Simulation summary

Formula; Space group; Theory; Remark; E_form [eV per atom]
SnGeF4; C2221; DFT (PBE); doubtful: it includes the strain energy of another functional's geometry; -2.2